DFT results

Calculations on orthorhombic GaAu in Pnma, No. 62 with DFT-PBEsol yield a shear modulus of 27 GPa and an E of 74 GPa.

Calculations on trigonal Ca2SCl2 in P-3m1, No. 164 with DFT-r2SCAN yield a shear modulus of 12 GPa and an E of 31 GPa.

Calculations on lacroixite (NaAlPO4F) with r²SCAN+rVV10 yield a shear modulus of 77 GPa and an E of 190 GPa.

With DFT-r2SCAN, we obtain for rhombohedral HfSrP2 in R-3m, No. 166 a shear modulus of 57 GPa and an E of 140 GPa.

With DFT-r2SCAN, we obtain for triclinic ordered In0.5Ga1.5O3 in P-1, No. 2 a shear modulus of 70 GPa and an E of 184 GPa.

With r²SCAN+rVV10, we obtain for Bi4O7 in P-1 a shear modulus of 43 GPa and an E of 111 GPa.

Calculations on tetragonal RuCr4V5 in P4/mmm, No. 123 with DFT-r2SCAN yield a shear modulus of 77 GPa and an E of 198 GPa.

With r²SCAN+rVV10, we obtain for rhombohedral In2MgSe2S2 in R-3m, No. 166 a shear modulus of 17 GPa and an E of 43 GPa.

Calculations on orthorhombic AlHo3C3 in Pmma, No. 51 with DFT-r2SCAN yield a shear modulus of 57.2 GPa and an E of 142 GPa.

With r²SCAN+rVV10, we obtain for 27R-SiC a shear modulus of 202 GPa and an E of 469 GPa. In experiments on SiC (phase not stated), the shear modulus is 170 GPa (polycrystal, 298 K). In experiments on SiC (α, P63mc), the Young's modulus is 414 GPa (ceramic).

With DFT-r2SCAN, we obtain for orthorhombic CaSr2F6 in Immm, No. 71 a shear modulus of 37 GPa and an E of 96 GPa.

Calculations on rhombohedral Ca3InB3O9 in R-3, No. 148 with DFT-r2SCAN yield a shear modulus of 32 GPa and an E of 83 GPa.

Calculations on antiperovskite Sc3InN in Pm-3m with DFT-r2SCAN yield a shear modulus of 89 GPa and an E of 212 GPa.

Calculations on rhombohedral ZnFeC2O6 in R-3, No. 148 with r²SCAN+U yield a shear modulus of 50 GPa and an E of 133 GPa.

Calculations on Ga4As3N in P-43m with DFT-r2SCAN yield a shear modulus of 52 GPa and an E of 130 GPa.

Calculations on AgCuI2 in I-42d with r²SCAN+rVV10 yield a shear modulus of 8 GPa and an E of 23 GPa.

With DFT-r2SCAN, we obtain for palmierite-type Ba3P2O8 a shear modulus of 37 GPa and an E of 97 GPa.

With DFT-r2SCAN, we obtain for hexagonal Al5C3N in P63mc, No. 186 a shear modulus of 124 GPa and an E of 300 GPa.

Calculations on rhombohedral InZnSbTe in R3m, No. 160 with r²SCAN+rVV10 yield a shear modulus of 22 GPa and an E of 58 GPa.

Calculations on orthorhombic BaTeS3 in Pnma, No. 62 with DFT-r2SCAN yield a shear modulus of 15 GPa and an E of 37 GPa.

With r²SCAN+U, we obtain for rhombohedral MnTi3V2P6O24 in R3, No. 146 a shear modulus of 61 GPa and an E of 158 GPa.

With DFT-r2SCAN, we obtain for orthorhombic Sc4TeS2 in Cmcm, No. 63 a shear modulus of 35 GPa and an E of 93 GPa.

With DFT-r2SCAN, we obtain for monoclinic AlCuTeS in Cc, No. 9 a shear modulus of 32 GPa and an E of 84 GPa.

Calculations on hexagonal Hf5Ge3 in P63/mcm, No. 193 with DFT-PBEsol yield a shear modulus of 81 GPa and an E of 205 GPa.

With DFT-r2SCAN, we obtain for orthorhombic CsH2PO2 in Pnma, No. 62 a shear modulus of 3 GPa and an E of 9 GPa.

Calculations on NaMgVO4 in Cmcm with DFT-r2SCAN yield a shear modulus of 48 GPa and an E of 124 GPa.

With DFT-r2SCAN, we obtain for trigonal AlFe8Sc3 in P3m1, No. 156 a shear modulus of 62 GPa and an E of 159 GPa.

With r²SCAN+rVV10, we obtain for zinc-blende MgSe in F-43m, No. 216 a shear modulus of 17 GPa and an E of 46 GPa.

With DFT-r2SCAN, we obtain for Heusler Ni2FeSi in Fm-3m a shear modulus of 53 GPa and an E of 146 GPa.

With DFT-r2SCAN, we obtain for cubic GaLi5F8 in P4332, No. 212 a shear modulus of 29 GPa and an E of 75 GPa.

Calculations on monoclinic Sc2CaTe4 in P2/m, No. 10 with r²SCAN+rVV10 yield a shear modulus of 26 GPa and an E of 64 GPa.

With DFT-r2SCAN, we obtain for tetragonal Th2BiN2 in I4/mmm, No. 139 a shear modulus of 38 GPa and an E of 96 GPa.